Computed values

| Formula | System | Theory | Remark | Result |
|---|---|---|---|---|
| low-density amorphous InGaZnO4 (5.24 g/cm³) | O atom (bonded to 2 In, 1 Ga and 1 Zn; 3.71 Å from the defect) at an O vacancy (charge 0; the missing O was bonded to 2 In and 2 Zn; nearest metals In at 1.5 Å, Zn at 2.3 Å, In at 2.3 Å, Zn at 3.3 Å and Ga at 3.4 Å) | HSE06 on r2SCAN geometries | such values missed their lab check; a learned potential made the glass; the sign means little, as η is near 1 | ¹⁷O quadrupolar coupling constant C_Q -1.67 MHz |
| a-In2O3 | O atom (bonded to 3 In; 3.11 Å from the defect) at interstitial H (charge +1; as a hydroxyl; nearest metals In at 2.7 Å, In at 2.8 Å, In at 3.1 Å, In at 3.2 Å and In at 3.2 Å) | r²SCAN | such values missed their lab check; a learned potential made the glass; includes a lasting rearrangement of the glass | ¹⁷O quadrupolar coupling constant C_Q 4.29 MHz; quadrupolar asymmetry 0.62 |
| indium zinc oxide (amorphous, 1 In per 1 Zn) | O atom (bonded to 2 In and 3 Zn at 1.93 to 2.55 Å), defect-free, melt-quenched sample 4 | r2SCAN with semicore states | such values missed their lab check; a learned potential made the glass | ¹⁷O quadrupolar coupling constant C_Q -2.66 MHz |
| amorphous Ga-Zn oxide (Ga:Zn = 1:1) | O atom (bonded to 2 Ga and 1 Zn; 3.62 Å from the defect) at an O vacancy holding one H (charge +1; as H on metal; the missing O was bonded to 2 Ga and 1 Zn; nearest metals Zn at 1.9 Å, Ga at 2.1 Å, Ga at 2.2 Å, Ga at 3.2 Å and Zn at 3.2 Å) | LAK on r2SCAN geometries | such values missed their lab check; a learned potential made the glass | ¹⁷O quadrupolar coupling constant C_Q 4.41 MHz |
| indium zinc oxide (amorphous, 1 In per 3 Zn) | O atom (bonded to 4 Zn; 3.09 Å from the defect) at an O vacancy (charge +2; the missing O was bonded to 1 In and 3 Zn; nearest metals Zn at 1.9 Å, In at 2.6 Å, Zn at 2.7 Å, Zn at 2.7 Å and Zn at 3.1 Å) | HSE06 on r2SCAN geometries | such values missed their lab check; a learned potential made the glass | ¹⁷O quadrupolar coupling constant C_Q 1.55 MHz |
| indium zinc oxide (amorphous, 1 In per 5 Zn) | O atom (bonded to 3 In and 1 Zn at 2.10 to 2.35 Å), defect-free, melt-quenched sample 1 | r²SCAN | such values missed their lab check; a learned potential made the glass | ¹⁷O quadrupolar coupling constant C_Q 2.57 MHz; quadrupolar asymmetry 0.88 |
| indium zinc oxide (amorphous, 1 In per 2 Zn) | O atom (bonded to 3 In and 2 Zn at 2.06 to 2.54 Å), defect-free, melt-quenched sample 2 | HSE06 on r2SCAN geometries | such values missed their lab check; a learned potential made the glass | ¹⁷O quadrupolar coupling constant C_Q -1.40 MHz |
| indium zinc oxide (amorphous, 5 In per 1 Zn) | O atom (bonded to 4 In; 3.45 Å from the defect) at an O vacancy holding two H (charge +2; as one H on metal and a hydroxyl; the missing O was bonded to 3 In; nearest metals In at 2.1 Å, In at 2.1 Å, In at 2.3 Å, In at 3.4 Å and In at 3.6 Å) | HSE06 on r2SCAN geometries | such values missed their lab check; a learned potential made the glass; includes a lasting rearrangement of the glass | ¹⁷O quadrupolar coupling constant C_Q 1.91 MHz |